Simulation summary

DD-PBE0 on HSE06 geometries run on diamond cubic Si (Fd-3m), B on Si's site next to interstitial Co, charge 0, spin 1, about C3v symmetry, nucleus: Si with 4 Si at 2.35 to 2.36 Å, 4.54 Å from the atom with the most spin, mean of 3 alike (remark: the isotropic part lacks core polarization) finished: ²⁹Si isotropic hyperfine coupling constant = -3.78 MHz, anisotropic ²⁹Si hyperfine constant b (A∥ = a + 2b) = -0.63 MHz
r2SCAN on HSE06 geometries run on 4H-SiC (P6_3mc), interstitial nitrogen atom adjacent to an interstitial nitrogen atom, 4H polytype, charge -1, spin 1/2, about C1 symmetry, nucleus: Si with 4 C at 1.90 to 1.99 Å and 1 N at 1.97 Å, 1.97 Å from the atom with the most spin (remark: this charge is never the stable one; the isotropic part lacks core polarization) finished: ²⁹Si isotropic hyperfine coupling constant = 17.3 MHz, anisotropic ²⁹Si hyperfine constant b (A∥ = a + 2b) = -2.17 MHz
r2SCAN on HSE06 geometries run on β-Si3N4, substitutional tantalum impurity at the silicon site, charge 0, spin 1/2, about Cs symmetry, nucleus: Si with 4 N at 1.69 to 1.77 Å, 2.97 Å from the atom with the most spin (remark: the isotropic part lacks core polarization) finished: ²⁹Si isotropic hyperfine coupling constant = -45.1 MHz, anisotropic ²⁹Si hyperfine constant b (A∥ = a + 2b) = -1.38 MHz